DFT results

Within r2SCAN meta-GGA, Cu2Ga3La (P6/mmm) is found to have a density of states within about 0.2 eV of the Fermi level of 0.280 states/eV per atom, a Drude plasma energy (mean over directions) of 5.190 eV, a Drude plasma energy (in the basal plane) of 5.298 eV, a Drude plasma energy (along c) of 4.966 eV, a resistivity times mean free path, ρλ (mean over directions) of 14.65 10⁻¹⁶ Ω m² and a resistivity times mean free path, ρλ (in the basal plane) of 13.96 10⁻¹⁶ Ω m². NbVAu2 (P4/mmm) (-0.75% biaxial strain in the (110) plane) was studied in PBEsol+DMFT, where its largest lasting moment of a d shell in the paramagnet equals 0.898 μB, its largest instantaneous moment of a d shell equals 2.121 μB and its mass enhancement of the quasiparticles equals 1.586. Within r2SCAN meta-GGA, Fe3Si (Fm-3m) (uniaxial ε_[110] = -3.6%, ε⊥ = 0) (remark: doubtful) is found to have an energy relative to the unstrained cell of 15.66 meV/atom. Br6InNa2Sc (R3) was studied in optPBE-vdW, where its calculated smallest direct gap equals 2.458 eV. V4InSnC2 (P-6m2) was studied in GGA-PBEsol, where its elastic constant C33 equals 290.2 GPa, its elastic constant C44 equals 109.7 GPa, its Poisson's ratio (Hill average) equals 0.251, its longitudinal speed of sound in a polycrystal equals 6.450 km/s, its transverse speed of sound in a polycrystal equals 3.719 km/s and its elastic Debye temperature equals 522.6 K. Within HSE06 hybrid DFT, MgPbSnTe4Zn (P2/m) (in the MgPbCdSnTe4 lattice) is found to have a calculated band gap of 0.00 eV. Mo3NbW (Cmcm) was studied in r2SCAN meta-GGA, where its density equals 11.65 g/cm³, its mean distance to the nearest neighbour equals 2.739 Å, its lattice constant a equals 4.500 Å, its lattice constant b equals 15.91 Å, its lattice constant c equals 4.497 Å and its mean distance from W to its 8 nearest neighbours equals 2.763 Å. Within r2SCAN meta-GGA, BeS5Zn4 (I-4m2) (+2.4% biaxial strain parallel to (001), zero out-of-plane strain) is found to have a static dielectric constant of 9.0. Nb3Ru (P4/mmm) was studied in GGA-PBEsol, where its density of states within about 0.4 eV of the Fermi level equals 0.723 states/eV per atom and its highest zone-centre vibration of the computed cell equals 254.2 cm⁻¹. CdHg4Se2Te3 (Imm2) (+1% biaxial strain parallel to (010), zero out-of-plane strain) was studied in r2SCAN meta-GGA, where its energy relative to the unstrained cell equals 1.976 meV/atom and its mean in-plane stress, positive in tension equals 0.941 GPa. Within GGA-PBEsol, PbTi2SnO6 (Amm2) (+1.2% biaxial strain in the (001) plane) is found to have a lowest optical phonon at the zone centre (negative if imaginary) of 60.60 cm⁻¹. Within vdW-DF2, AlAu2Hf (P63/mmc) is found to have a volume of 20.1 Å³/atom. Li3Lu2Pt3ScSi3 (Imm2) was studied in HSE06 hybrid DFT (remark: doubtful), where its hole mass (harmonic mean over directions) equals 0.253 m_e. Within GGA-PBEsol, FeNbTi (Imma) (remark: without LO-TO splitting) is found to have a highest zone-center phonon of 400 cm-1. K2ThCl4IBr (Cm) was studied in GGA-PBEsol (remark: doubtful: two programs disagree under PBEsol), where its hole mass (harmonic mean over directions) equals 7.861 m_e. CuRhSi2Zr (I-4m2) was studied in BEEF-vdW, where its formation energy equals -0.71 eV/atom. Within r2SCAN meta-GGA, C2Cr2Sr (I4/mmm) (+0.5% biaxial strain parallel to (001)) (remark: without LO-TO splitting) is found to have a highest zone-center phonon of 568 cm-1. Within HSE06 hybrid DFT, Ru2TaV3 (P4/mmm) is found to have a calculated band gap of 0.00 eV. Zn3S2Se (I-4m2) (-1.5% biaxial strain in the (100) plane) was studied in PET-OMat-S (machine-learned potential), where its volume equals 20.9 Å³/atom. Al2BaPtSi (I4mm) was studied in GGA-PBEsol, where its bulk modulus equals 86 GPa. TaTiW2 (Imm2) was studied in GGA-PBEsol, where its bulk modulus equals 227 GPa. Cu2MgGeSe4 (I-42m) was studied in r2SCAN meta-GGA (remark: without LO-TO splitting), where its highest zone-center phonon equals 290 cm-1. Within WC, Br2CdCl2Cs2 (I4/mmm) is found to have a volume of 35.2 Å³/atom. Within evGW0@r2SCAN, Mg4NaSb3 (R-3m) is found to have a calculated smallest direct gap of 1.809 eV. InO4Ta (Cmmm) was studied in r2SCAN meta-GGA, where its calculated smallest direct gap equals 2.989 eV. Ba2RuSe6Sr (I4/m) was studied in HSE06 hybrid DFT (remark: doubtful), where its calculated smallest direct gap equals 1.110 eV. Within PET-OMAD-S (machine-learned potential), BiSbSe6Sn3 (P312) is found to have a formation energy of -0.33 eV/atom. Y2Pt3CuAl2 (P3m1) was studied in PET-OMat-S (machine-learned potential), where its lowest optical phonon at the zone centre (negative if imaginary) equals 64.99 cm⁻¹. CaMg2Pt4Y3 (C2) was studied in GGA-PBEsol (remark: without LO-TO splitting), where its highest zone-center phonon equals 322 cm-1. cubic Laves phase Co2Nb (uniaxial ε_[111] = +3%, ε⊥ = 0) was studied in GGA-PBEsol, where its lowest optical phonon at the zone centre (negative if imaginary) equals -82.20 cm⁻¹. MgCdSi2As4 (I-4) was studied in GGA-PBEsol, where its elastic constant C13 equals 53.32 GPa, its elastic constant C33 equals 78.35 GPa, its elastic constant C44 equals 41.57 GPa, its Poisson's ratio (Hill average) equals 0.302, its longitudinal speed of sound in a polycrystal equals 4.896 km/s and its transverse speed of sound in a polycrystal equals 2.609 km/s. Within HSE06 hybrid DFT, BiGaSe4 (Cmmm) (remark: doubtful: it relaxed to a cell whose proportions differ from the given one's by over 8%) is found to have a volume of 26.7 Å³/atom.